Computed values

With r2SCAN+rVV10, we obtain for monoclinic La3BiPO [No. 11] (remark: metallic, and in good metals electrons carry most of the heat) a Pugh's ductility index (B/G) of 1.69, a compressional wave velocity of 3.97 km/s, a shear wave velocity of 2.29 km/s, a mean acoustic wave velocity of 2.54 km/s, a Debye temperature of 244 K and a minimum lattice thermal conductivity κ_min of 0.50 W/mK.
Calculations on monoclinic K5TlBr6 [No. 12] with r2SCAN+rVV10 yield a Pugh's ductility index (B/G) of 2.11, a compressional wave velocity of 2.94 km/s, a shear wave velocity of 1.59 km/s, a mean acoustic wave velocity of 1.77 km/s, a Debye temperature of 161 K and a minimum lattice thermal conductivity κ_min of 0.32 W/mK.
Calculations on ZnCoP2O7 [P21/c] with r2SCAN+U yield a Pugh's ductility index (B/G) of 2.34, a compressional wave velocity of 7.06 km/s, a shear wave velocity of 3.68 km/s, a mean acoustic wave velocity of 4.12 km/s, a Debye temperature of 551 K and a minimum lattice thermal conductivity κ_min of 1.6 W/mK.
With r2SCAN+rVV10, we obtain for monoclinic Hg2ZnTe3 [No. 9] a Pugh's ductility index (B/G) of 2.77, a compressional wave velocity of 3.06 km/s, a shear wave velocity of 1.51 km/s, a mean acoustic wave velocity of 1.70 km/s, a Debye temperature of 159 K and a minimum lattice thermal conductivity κ_min of 0.33 W/mK.
With DFT-r2SCAN, we obtain for tetragonal Sc3Co2In [No. 123] (remark: metallic, and in good metals electrons carry most of the heat) a Pugh's ductility index (B/G) of 1.50, a compressional wave velocity of 5.45 km/s, a shear wave velocity of 3.24 km/s, a mean acoustic wave velocity of 3.59 km/s, a Debye temperature of 408 K and a minimum lattice thermal conductivity κ_min of 0.97 W/mK.
With r2SCAN+rVV10, we obtain for monoclinic Sr6TeSe2S3 [No. 12] a Pugh's ductility index (B/G) of 1.52, a compressional wave velocity of 4.62 km/s, a shear wave velocity of 2.73 km/s, a mean acoustic wave velocity of 3.03 km/s, a Debye temperature of 291 K and a minimum lattice thermal conductivity κ_min of 0.58 W/mK.
With DFT-r2SCAN, we obtain for hexagonal YMg3Ag2 [No. 191] (remark: metallic, and in good metals electrons carry most of the heat) a Pugh's ductility index (B/G) of 2.01, a compressional wave velocity of 4.50 km/s, a shear wave velocity of 2.46 km/s, a mean acoustic wave velocity of 2.75 km/s, a Debye temperature of 293 K and a minimum lattice thermal conductivity κ_min of 0.68 W/mK.
Calculations on Ni21In2P6 [Fm-3m] with DFT-r2SCAN (remark: metallic, and in good metals electrons carry most of the heat) yield a Pugh's ductility index (B/G) of 3.36, a compressional wave velocity of 5.88 km/s, a shear wave velocity of 2.71 km/s, a mean acoustic wave velocity of 3.06 km/s, a Debye temperature of 403 K and a minimum lattice thermal conductivity κ_min of 1.2 W/mK.
Calculations on trigonal ordered Zr0.5Ti1.5C [No. 164] with DFT-r2SCAN (remark: metallic, and in good metals electrons carry most of the heat) yield a Pugh's ductility index (B/G) of 2.56, a compressional wave velocity of 6.37 km/s, a shear wave velocity of 3.23 km/s, a mean acoustic wave velocity of 3.62 km/s, a Debye temperature of 443 K and a minimum lattice thermal conductivity κ_min of 1.2 W/mK.
Calculations on orthorhombic Pd5Cu3 [No. 65] with DFT-r2SCAN (remark: metallic, and in good metals electrons carry most of the heat) yield a Pugh's ductility index (B/G) of 3.53, a compressional wave velocity of 4.71 km/s, a shear wave velocity of 2.13 km/s, a mean acoustic wave velocity of 2.41 km/s, a Debye temperature of 299 K and a minimum lattice thermal conductivity κ_min of 0.87 W/mK.
Calculations on rhombohedral ScO [No. 166] with DFT-r2SCAN (remark: metallic, and in good metals electrons carry most of the heat) yield a Pugh's ductility index (B/G) of 2.18, a compressional wave velocity of 7.95 km/s, a shear wave velocity of 4.24 km/s, a mean acoustic wave velocity of 4.73 km/s, a Debye temperature of 582 K and a minimum lattice thermal conductivity κ_min of 1.6 W/mK.
Calculations on monoclinic CaInSn2Te4 [No. 10] with r2SCAN+rVV10 (remark: metallic, and in good metals electrons carry most of the heat) yield a Pugh's ductility index (B/G) of 2.17, a compressional wave velocity of 3.50 km/s, a shear wave velocity of 1.87 km/s, a mean acoustic wave velocity of 2.09 km/s, a Debye temperature of 197 K and a minimum lattice thermal conductivity κ_min of 0.40 W/mK.